We ran PET-OMAD-S+D3(BJ) (machine-learned potential) on N_P (site 1 of 4) in Ga5AlP4As2 (Pm, #6) (1 out of 8) and found that its substitution energy is 0.72 eV.
We ran GGA-PBEsol on Ir_Ru (site 1 of 2) in Ru2CoNiAl4 (P4/mmm, #123) (1 out of 8) and found that its substitution energy is -0.50 eV.
We ran r2SCAN meta-GGA on Ni_Co in MoIr2Co (Cmcm, #63) (1 out of 8) and found that its substitution energy is -0.07 eV.
When Cr substituting for Al in NbRu2Al (Fm-3m) (1 in 8) is calculated with DFT-LDA (remark: doubtful: it includes the strain energy of another functional's geometry), the substitution energy is 2.89 eV.
We ran vdW-DF2 on O_F in SnFBr (P21/m, #11) (1 out of 12) (remark: doubtful: it includes the strain energy of another functional's geometry) and found that its substitution energy is 2.38 eV.
We ran r2SCAN+SOC on As_Ge in CaMgGe (Pnma, #62) (1 out of 8) (remark: doubtful: it includes the strain energy of another functional's geometry) and found that its substitution energy is -0.74 eV.
We ran r2SCAN+rVV10 on P_S (site 5 of 5) in Cd8S5Te3 (Cm, #8) (1 out of 10) and found that its substitution energy is 2.15 eV.
We ran MACE-MPA-0 (machine-learned potential) on S_P (site 1 of 2) in TiP-type zirconium monophosphide (1 out of 16) and found that its substitution energy is 0.05 eV.
When Zr_V in TiV2Pt9 (P4/mmm, #123) (1 out of 8) is calculated with r2SCAN meta-GGA, the substitution energy is -2.14 eV.
We ran WC on Ag substituting for Pt in PtS (P42/mmc) (1 in 16) (remark: doubtful) and found that its substitution energy is 1.14 eV.
We ran HSE06 hybrid DFT on Zn_Zr (6-fold site) in hexagonal zirconium monoxide (P-62m, #189) (1 out of 18) and found that its substitution energy is 4.34 eV.
We ran r2SCAN+rVV10 on H_O (5-fold site) in Ca2ZrO4 (Pbam, #55) (1 out of 16) (remark: doubtful: it includes the strain energy of another functional's geometry) and found that its substitution energy is 6.35 eV.
We ran vdW-DF2 on Au_Ni (site 1 of 5) in CrFeNi14 (P4/mmm, #123) (1 out of 28) (remark: doubtful: it includes the strain energy of another functional's geometry) and found that its substitution energy is 0.60 eV.
We ran vdW-DF3-opt1 on Y_Ca in CaNiO3 (R-3c, #167) (1 out of 8) (remark: doubtful: it includes the strain energy of another functional's geometry) and found that its substitution energy is -3.57 eV.
When In substituting for Sn in chalcopyrite CdSnAs2 (I-42d) (1 in 8) is calculated with MS-B86bl (remark: doubtful), the substitution energy is 0.32 eV.
We ran r2SCAN meta-GGA on Ca_Mg in MgV2O4 (I41/amd, #141) (1 out of 4) (remark: not the ground state; doubtful) and found that its substitution energy is -0.21 eV.